crystal	space group	system	method	remark	result
Mn2OSe	P-4m2	-2% biaxial strain in the (001) plane	PET-OMat-S (machine-learned potential)	-	total energy per atom referenced to zero strain 0.302 meV atom⁻¹; mean in-plane stress σ∥ (positive = tensile) 0.302 GPa
tetragonal ordered Mg0.5Zn0.5F2	P-421m	(001)-plane biaxial strain: +3%, cell clamped out of plane	PBE	-	total energy per atom referenced to zero strain 10.43 meV atom⁻¹; mean in-plane stress σ∥ (positive = tensile) 4.983 GPa
trigonal ordered Mg0.125Zn0.875O	P3m1	-2% (0001) biaxial strain	rigid-ion Morse (force field)	-	total energy per atom referenced to zero strain 5.732 meV atom⁻¹; mean in-plane stress σ∥ (positive = tensile) -4.061 GPa
rhombohedral ordered Ga0.5Al0.5As0.5Sb0.5	R3m	-3% (0001) biaxial strain	PBEsol	-	total energy per atom referenced to zero strain 21.27 meV atom⁻¹; mean in-plane stress σ∥ (positive = tensile) -4.544 GPa
TiIr3O8	P2/m	+3% uniaxial strain along [001], other dimensions held	SevenNet-0 (machine-learned potential)	-	total energy per atom referenced to zero strain 7.657 meV atom⁻¹; uniaxial stress (tension positive) 7.292 GPa
MgZnTi2O6	R3	+0.5% biaxial strain in the (0001) plane	WC	doubtful: it includes the strain energy of another functional's geometry	total energy per atom referenced to zero strain 2.496 meV atom⁻¹
cubic CaSO4	F-43m	-1% uniaxial deformation along [111]	r²SCAN	-	total energy per atom referenced to zero strain 0.182 meV atom⁻¹; uniaxial stress (tension positive) -0.237 GPa
orthorhombic HfPbS3	Pnma	-1.5% uniaxial deformation along [010]	PBEsol	-	total energy per atom referenced to zero strain 1.721 meV atom⁻¹; uniaxial stress (tension positive) -1.579 GPa
h-BN	-	-2% (0001) biaxial strain	rVV10	-	total energy per atom referenced to zero strain 24.92 meV atom⁻¹; mean in-plane stress σ∥ (positive = tensile) -22.91 GPa
orthorhombic SnHfO4	Cmmm	-1.5% uniaxial deformation along [010]	SCAN	-	total energy per atom referenced to zero strain 4.241 meV atom⁻¹; uniaxial stress (tension positive) -6.974 GPa
trigonal NiCo2Pt	P3m1	-0.8% uniaxial deformation along [1-100]	EAM (force field)	-	total energy per atom referenced to zero strain 0.335 meV atom⁻¹; uniaxial stress (tension positive) -1.133 GPa
tetragonal SnTi2Sr3O9	P4/mmm	-0.8% uniaxial deformation along [001]	rigid-ion Morse (force field)	-	total energy per atom referenced to zero strain 0.523 meV atom⁻¹; uniaxial stress (tension positive) -1.692 GPa
monoclinic ordered GeS0.25Se0.75	Pm	-0.5% (001) biaxial strain	rev-vdW-DF2	-	total energy per atom referenced to zero strain 0.423 meV atom⁻¹; mean in-plane stress σ∥ (positive = tensile) -0.497 GPa
monoclinic ordered Cd0.75Hg0.25Te	Cm	-1% (100) biaxial strain	Stillinger-Weber (force field)	-	total energy per atom referenced to zero strain 1.682 meV atom⁻¹; mean in-plane stress σ∥ (positive = tensile) -0.798 GPa
monoclinic ordered ZnGe0.5Si0.5N2	P21	strained +2.25% in shear between [001] and [010]	MACE-MPA-0 (machine-learned potential)	-	total energy per atom referenced to zero strain 1.619 meV atom⁻¹; shear stress component 2.053 GPa
orthorhombic CrWSi4	Cmmm	-0.8% (001) biaxial strain	PET-OMAD-S (machine-learned potential)	-	total energy per atom referenced to zero strain 2.674 meV atom⁻¹; mean in-plane stress σ∥ (positive = tensile) -4.363 GPa